Calculated properties

[r2SCAN+rVV10] Ba₂AuP (111) surface in Cmcm: surface energy = 0.6 J/m2